Computed values

crystal	space group	theory	remark	result
AgSnF7	Cm	r²SCAN	-	V/N 16 A^3/atom
YThZr	I4mm	r²SCAN	-	computed band gap 0.0 eV
LiHg2InTe4	I-42m	r²SCAN+rVV10	without LO-TO splitting	highest-frequency Γ mode without LO–TO splitting 325 cm-1
Pr4Sc3Rh5O18	P21	r²SCAN, of the electrons alone, at long wavelengths	-	index of refraction (n) 2.813; double refraction 0.281
K2LiGaF6	Fm-3m	r²SCAN	-	volumetric mass density 3.59 g/cm³; energy above the lowest-energy combination of other phases -33 meV/atom; cohesive energy 4.26 eV atom⁻¹
ZrCuSi2	P4/nmm	r²SCAN+rVV10	-	magnetic moment per atom 0.0 μ_B/atom
Mg2Pd	I4/mmm	r²SCAN+rVV10	-	computed band gap 0.0 eV
CaZnGe	P-6m2	r²SCAN, for the best-conducting or the mean polarisation	above a zero of ε1 at 0.56 eV that is too damped to count	lowest plasmon resonance energy (max-conductivity or avg. polarization) 13.36 eV